| compound | space group | system | method | remark | result |
|---|---|---|---|---|---|
| Co₅W | P-62m | - | SevenNet-0 (machine-learned potential) | - | cell volume per atom 11.3 A^3/atom |
| WMo₃O₁₂ | Cm | - | r2SCAN | without LO-TO splitting | top zone-centre optical mode 1027 cm^-1 |
| Ga₄Ag₂YCa | Amm2 | - | PBEsol | - | formation energy from the elements -0.49 eV atom⁻¹ |
| Al₄GaBP₆ | Cm | - | LDA | - | harmonic mean of the directional hole effective masses 0.358 mₑ |
| Ag₃Cu₂NaCl₆ | C2 | - | PBEsol | - | Cu–neighbour distance averaged over the 4 closest atoms 2.290 Å; Na–neighbour distance averaged over the 4 closest atoms 2.680 Å |
| Pd₃S₂ | R32 | - | HSE06 | without LO-TO splitting | top zone-centre optical mode 276 cm^-1 |
| Ga₆PtNiCo₄ | I4/mmm | - | MVS | - | density of states within about 0.4 eV of the Fermi energy 0.423 states/eV per atom |
| MoZnN₂ | P6₃/mmc | +1.5% biaxial strain parallel to (10-10), zero out-of-plane strain | PBEsol | without LO-TO splitting | top zone-centre optical mode 696 cm^-1 |
| CaVZnF6 | P312 | - | MACE-MPA-0 (machine-learned potential) | without LO-TO splitting | top zone-centre optical mode 419 cm^-1 |
| Hf2SnGeO8 | Cmm2 | - | PBEsol | - | compression modulus 213 GPa |
| HfInPd₂ | P4/mmm | - | r2SCAN | without LO-TO splitting | top zone-centre optical mode 164 cm^-1 |
| CuRbSe | I4/mmm | - | r2SCAN+D3(BJ)-ATM | - | static dielectric constant ε0 5.9 |
| InNi₂La | R-3m | - | PBEsol | - | compression modulus 80 GPa |
| Zr₄Hf | I4/m | - | r2SCAN | - | electrical resistivity at 300 K 47.6 μΩ-cm |
| Sr4SnPbO8 | C2/m | - | r2SCAN | doubtful | harmonic mean of the directional hole effective masses 4.486 mₑ |
| InCoSi | P2₁/m | - | r2SCAN | - | density of states within about 0.2 eV of the Fermi energy 0.515 states/eV per atom; isotropic shear modulus μ (Hill approximation) 60.79 GPa; Hill Young's modulus EH 157.6 GPa; VRH Poisson's ratio 0.296; longitudinal sound speed in the polycrystalline material 5.375 km/s; shear sound speed (polycrystalline) 2.891 km/s |